formula; case; method; result
gas-phase reaction HfI4 + B(OH)(OSiH3)2 → Hf(OB(OSiH3)2)I3 + HI; "second reactant: a molecular model of boron's hydroxyl; surface modeled: silica"; ωB97X-D3(BJ); "first reactant's reacting Hf–I bond length 2.64 Å; Mayer bond order of the reacting Hf-I bond in the first reactant 1.26; Hirshfeld charge of Hf in the first reactant 0.39 e; second reactant's reacting H–O bond length 0.96 Å; Mayer bond order (MBO) of the reactive H–O bond in the second reactant 0.91"
the gas-phase reaction HfI4 + HOSiH2OSiH2OH → Hf(OSiH2OSiH2OH)I3 + HI; "second reactant: a molecular model of a pair of neighbouring silanols; surface modeled: silica"; ωB97X-D3(BJ); "first reactant's reacting Hf–I bond length 2.64 Å; Mayer bond order of the reacting Hf-I bond in the first reactant 1.26; Hirshfeld charge of Hf in the first reactant 0.39 e; second reactant's reacting H–O bond length 0.97 Å; Mayer bond order (MBO) of the reactive H–O bond in the second reactant 0.93"
gas-phase reaction HfI4 + Si(OH)(OSiH3)3 → Hf(OH)I3 + SiI(OSiH3)3; "second reactant: a molecular model of a lone silanol; surface modeled: silica"; ωB97X-D3(BJ); "first reactant's reacting Hf–I bond length 2.64 Å; Mayer bond order of the reacting Hf-I bond in the first reactant 1.26; Hirshfeld charge of Hf in the first reactant 0.39 e; second reactant's reacting Si–O bond length 1.63 Å; Mayer bond order (MBO) of the reactive Si–O bond in the second reactant 1.34; q(Si) (Hirshfeld, reacting atom of reactant 2) 0.61 e"
the reactant complex of the gas-phase reaction HfI4 + Si(NH2)3 → HfI3 + SiI(NH2)3; "doublet; second reactant: a molecular model of a K centre, which is a threefold Si with an unpaired electron; surface modeled: silicon nitride"; ωB97X-D3(BJ); "d(Hf–I) for the bond broken by the reaction 2.83 Å; Mayer bond order of the reaction's scissile Hf–I bond 0.81; Si-I internuclear distance for the bond formed in going from reactants to products 3.03 Å; Si-I Mayer bond order (bond formed by the reaction) 0.34"